[Pd(SO$_4$)$_2$(H$_2$O)$_2$]²⁻ anion in water, square planar, singlet, ligand bound by 2 sulfuryl O; ligand, in any protonation state: sulfate by B3LYP-D4/C-PCM with no outer waters -> highest harmonic wavenumber 3763 cm-1
[Ru(C$_2$O$_4$)$_2$(H$_2$O)$_2$]²⁻ anion in water, octahedral, singlet, ligand bound by 4 carboxyl O; ligand, in any protonation state: oxalate by B3LYP-D4/C-PCM with no outer waters -> highest harmonic wavenumber 3807 cm-1
aqueous [Cr(C6H6O7)(H2O)4]⁺, octahedral, quartet, ligand bound by 1 alcohol O and 1 carboxyl O, protonated at carboxyl O ×2; ligand, in any protonation state: citrate by B3LYP-D4/C-PCM with no outer waters -> highest harmonic wavenumber 3805 cm-1
uncharged aqueous species [Pt(C$_3$H$_2$O$_4$)(OH)$_2$(H$_2$O)$_2$], octahedral, singlet, ligand bound by 2 carboxyl O; ligand, in any protonation state: malonate by B3LYP-D4/C-PCM with no outer waters -> highest harmonic wavenumber 3762 cm-1
uncharged aqueous species [Pb(C$_2$H$_4$NO$_2$)(OH)(H$_2$O)], distorted seesaw, singlet, ligand bound by 1 amine N and 1 carboxyl O; ligand, in any protonation state: glycinate by B3LYP-D4/C-PCM with no outer waters -> highest harmonic wavenumber 3836 cm-1
[Fe(C$_7$H$_6$N$_2$)(H$_2$O)$_5$]³⁺ complex in water, octahedral, sextet, ligand bound by 1 ring N, protonated at ring N; ligand, in any protonation state: benzimidazole by B3LYP-D4/C-PCM with no outer waters -> highest harmonic wavenumber 3808 cm-1
aqueous [Pt(C2H3N3)(OH)4(H2O)], octahedral, singlet, ligand bound by 1 ring N, protonated at ring N; ligand, in any protonation state: 1,2,4-triazole by B3LYP-D4/C-PCM with no outer waters -> highest harmonic wavenumber 3768 cm-1
uncharged aqueous species [Te(C$_3$H$_3$O$_4$)(OH)$_3$], seesaw, singlet, ligand bound by 1 carboxyl O, protonated at carboxyl O; ligand, in any protonation state: malonate by B3LYP-D4/C-PCM with no outer waters -> highest harmonic wavenumber 3718 cm-1
[TiO(H$_3$SiO$_4$)$_2$(OH)$_2$]²⁻ anion in water, distorted square pyramidal, singlet, ligand bound by 2 O, protonated at O ×6; ligand, in any protonation state: silicate by B3LYP-D4/C-PCM with no outer waters -> highest harmonic wavenumber 3827 cm-1